Simulation summary

HISS run on Ga2NP (110) (space group Pmc21), 12.1 Å slab finished: calculated band gap = 2.45 eV
HISS run on InAgCa2 (110) (space group Fm-3m), 7.9 Å slab finished: calculated band gap = 0.00 eV
LDA run on HgCaO2 (11-20) (space group P63/mmc), 7.1 Å slab finished: calculated band gap = 2.08 eV
HSE06 run on VNbLi2Se4 (space group P-6m2) finished: calculated band gap = 0.55 eV
HSEsol run on Hg2SiS4 (space group I-42m) finished: calculated band gap = 1.99 eV
r²SCAN run on Ti6P2O (space group C2/m) finished: calculated band gap = 0.00 eV
HSE06 run on zinc telluride (space group Pmmn) finished: calculated band gap = 2.14 eV [lab value: ZnTe (sphalerite, F-43m): band gap = 2.2 eV]
r²SCAN run on InZnMoF6 (11-20) (space group P312), 8.2 Å slab finished: calculated band gap = 1.67 eV
HSE06 run on AlZnZr2, thin (010)-oriented layer, ~8 Å thick, indexed on the ordered crystal's axes finished: calculated band gap = 0.00 eV
r2SCAN+SOC run on La2Mg (110) (space group P4/mmm), 7.9 Å slab finished: calculated band gap = 0.00 eV
HISS run on zinc hexafluorotitanate (11-20) (space group R-3), 13.3 Å slab finished: calculated band gap = 5.03 eV
HISS run on Ru3CoGeSi3 (space group R3) finished: calculated band gap = 0.00 eV
LDA run on Cu4C4N4SeS3 (space group R3m) finished: calculated band gap = 1.91 eV
HISS run on Ni4Co4Fe (001) (space group I4/mmm), 6.9 Å slab finished: calculated band gap = 0.00 eV
optB88-vdW run on LaCaS2 (110) (space group P4/mmm), 17.2 Å slab finished: calculated band gap = 0.00 eV
PBEsol run on W2MoGe3Si3 (space group I4mm) finished: calculated band gap = 0.00 eV
HSEsol run on Rh4NiIn5 (space group P4/mmm), (110) surface, 8.8 Å film finished: calculated band gap = 0.00 eV
HSE12 run on NiRh5 (110) (space group P4/mmm), 5.7 Å slab finished: calculated band gap = 0.00 eV
HSE06 run on RhRuMgSi (110) (space group F-43m), 8.4 Å slab finished: calculated band gap = 0.00 eV
HSE06 run on CuPt2Co2 (110) (space group Imm2), 4.3 Å slab finished: calculated band gap = 0.00 eV
LDA run on ZrNi2Ge2 (100) (space group P4/nmm), 3.8 Å slab finished: calculated band gap = 0.00 eV
HSE06 run on Ga6Mn5 (010) (space group Immm), 9.2 Å slab finished: calculated band gap = 0.00 eV
HISS run on ordered CdS0.6Te0.4 (space group Imm2) finished: calculated band gap = 1.43 eV [lab value: CdS0.6Te0.4 (alloy): optical gap = 1.54 eV (film, direct allowed transition, Tauc plot)]
MS-PBEl run on V2ZrGe2 (space group P4/mbm) finished: calculated band gap = 0.00 eV
HSE06 run on AlZn2SrSi (100) (space group I4mm), 4.2 Å slab finished: calculated band gap = 0.00 eV
MS0 run on Zn3Ti (0001) (space group P63/mmc), 6.4 Å slab finished: calculated band gap = 0.00 eV
HSE06 run on IrRhPd (space group P-3m1), (10-10) surface, 9.4 Å film finished: calculated band gap = 0.00 eV
PBEsol run on PtCaAs (11-20) (space group P-6m2), 10.5 Å slab finished: calculated band gap = 0.00 eV [lab value: bulk PtCaAs (I41md): band gap = 0 eV (a metal, no gap)]
LDA run on RhIr3, thin (111)-oriented layer, thickness ≈ 9 Å finished: calculated band gap = 0.00 eV
HSE06 run on InZnLaCa (110) (space group F-43m), 5.3 Å slab finished: calculated band gap = 0.00 eV
PBEsol run on IrMn2, thin (010)-oriented layer, thickness ≈ 7 Å (remark: not the ground state; doubtful) finished: calculated band gap = 0.00 eV
vdW-DF3-opt2 run on Y6SbTe3S2 (space group C2/m) finished: calculated band gap = 0.00 eV